Simulation summary

We ran HSE06 on the (001) Nb6Mo5Rh surface (#71) (13.5 Å thick layer) (remark: doubtful: it includes the strain energy of another functional's geometry) and found that its E_surf is 3.1 J m⁻².
We ran LDA on the (100) SrCu2SiS4 surface (#121) (9.2 Å thick layer) (remark: doubtful: it includes the strain energy of another functional's geometry) and found that its E_surf is 0.7 J m⁻².
We ran PBEsol on the (001) Zr2Pd2Au surface (#63) (4.9 Å thick layer) and found that its E_surf is 1.6 J m⁻².
When the (10-10) SrMgAl4 surface (#191) (16.1 Å thick layer) is calculated with HSEsol (remark: doubtful: it includes the strain energy of another functional's geometry), the E_surf is 1.1 J m⁻².
When the (110) CaInN surface (#129) (10.2 Å thick layer) is calculated with MS0 (remark: doubtful: it includes the strain energy of another functional's geometry), the E_surf is 0.5 J m⁻².
We ran r2SCAN+rVV10 on the (0001) surface of Pt2NiCu9 (P-3m1) (6.3 Å film) and found that its E_surf is 1.9 J m⁻².
We ran r2SCAN on the (111) Rh3Ga surface (#221) (6.6 Å thick layer) and found that its E_surf is 1.6 J m⁻².
When the (100) CoPtNi2 surface (#139) (7.2 Å thick layer) is calculated with HSE06 (remark: doubtful: it includes the strain energy of another functional's geometry), the E_surf is 1.6 J m⁻².
When the (11-20) ordered K0.8Na0.2At surface (#166) (10.0 Å thick layer) is calculated with HSE06, the E_surf is 0.2 J m⁻².
We ran PBEsol on the (110) BaCa4Zn surface (#123) (10.8 Å thick layer) and found that its E_surf is 0.5 J m⁻².
We ran r2SCAN on the (11-20) Sc4ZnC2Bi surface (#187) (6.7 Å thick layer) and found that its E_surf is 1.2 J m⁻².
We ran BEEF-vdW on the (100) Sc4SiSe3 surface (#139) (13.5 Å thick layer) (remark: doubtful: it includes the strain energy of another functional's geometry) and found that its E_surf is 0.6 J m⁻².
When the (110) surface of Au2GaSb (I-42d) (9.6 Å film) is calculated with rMS-RPBEl (remark: doubtful: it includes the strain energy of another functional's geometry), the E_surf is 0.4 J m⁻².
When the (010) surface of Mo2C (Pnnm) (7.8 Å film) is calculated with optB88-vdW (remark: doubtful: it includes the strain energy of another functional's geometry), the E_surf is 3.2 J m⁻².
We ran PBEsol on the (100) Rh3GeBi2 surface (#36) (5.8 Å thick layer) and found that its E_surf is 0.9 J m⁻².
When the (0001) surface of Fr3As (P63/mmc) (22.7 Å film) is calculated with r2SCAN+D3(BJ)+SOC (remark: doubtful: it includes the strain energy of another functional's geometry), the E_surf is 0.2 J m⁻².
We ran LDA on the (100) BaNiSnGe2 surface (#107) (9.1 Å thick layer) (remark: doubtful: it includes the strain energy of another functional's geometry) and found that its E_surf is 0.9 J m⁻².
We ran r2SCAN on the (100) Ir8Co surface (#139) (16.1 Å thick layer) (remark: doubtful) and found that its E_surf is 2.9 J m⁻².
We ran HSE06 on the (100) Ti2WSi2 surface (#127) (9.7 Å thick layer) (remark: doubtful: it includes the strain energy of another functional's geometry) and found that its E_surf is 2.9 J m⁻².
We ran PET-OMat-S (machine-learned potential) on the (001) Ti3Cr2N5 surface (#71) (21.9 Å thick layer) and found that its E_surf is 2.3 J m⁻².
When the (11-20) Nb4AuAlC2 surface (#187) (6.2 Å thick layer) is calculated with HSE06 (remark: doubtful: it includes the strain energy of another functional's geometry), the E_surf is 2.6 J m⁻².
When the (11-20) CoNi3Cu4 surface (#160) (6.2 Å thick layer) is calculated with EAM (force field), the E_surf is 1.9 J m⁻².
When the (100) BaPdO3 surface (#12) (19.5 Å thick layer) is calculated with PBEsol, the E_surf is 0.4 J m⁻².
When the (100) Y2HfRh2 surface (#127) (13.9 Å thick layer) is calculated with LDA (remark: doubtful: it includes the strain energy of another functional's geometry), the E_surf is 2.0 J m⁻².
We ran PBEsol on the (11-20) Co3PtCu3 surface (#160) (3.8 Å thick layer) and found that its E_surf is 2.2 J m⁻².
We ran r2SCAN on the (100) TiRuSi surface (#62) (9.0 Å thick layer) and found that its E_surf is 2.7 J m⁻².
When the (110) Ca3ZrPd4 surface (#123) (4.8 Å thick layer) is calculated with MACE-MPA-0 (machine-learned potential), the E_surf is 0.7 J m⁻².
We ran HSE06 on the (010) CuSnSbSe3 surface (#11) (6.0 Å thick layer) (remark: doubtful: it includes the strain energy of another functional's geometry) and found that its E_surf is 0.3 J m⁻².
When the (100) surface of CePtSi (I41md) (8.1 Å film) is calculated with MACE-MPA-0 (machine-learned potential), the E_surf is 1.2 J m⁻².
When the (100) SrLa2Sn2 surface (#127) (4.5 Å thick layer) is calculated with HISS (remark: doubtful: it includes the strain energy of another functional's geometry), the E_surf is 0.9 J m⁻².
We ran r2SCAN on the (111) ZrCd3 surface (#221) (15.0 Å thick layer) and found that its E_surf is 1.1 J m⁻².
When the (010) surface of ScZr5Rh6 (Cmmm) (20.7 Å film) is calculated with mBEEF (remark: doubtful: it includes the strain energy of another functional's geometry), the E_surf is 1.4 J m⁻².